First-principles data

When rhombohedral nickel tin arsenide NiSnAs₂ (No. 160) is calculated with PET-OMat-S (machine-learned potential) (remark: without LO-TO splitting), the highest zone-center phonon is 252 cm-1.
We ran SevenNet-0 (machine-learned potential) on rhombohedral C₂SiZr (No. 160) (remark: without LO-TO splitting) and found that its highest zone-center phonon is 761 cm-1.
We ran PET-OMAD-S (machine-learned potential) on hexagonal molybdenum ruthenium nitride MoRuN₂ (No. 194) (remark: without LO-TO splitting) and found that its highest zone-center phonon is 585 cm-1.
We ran GGA-PBE on orthorhombic Al₃N₂P (No. 44) (remark: without LO-TO splitting) and found that its highest zone-center phonon is 636 cm-1.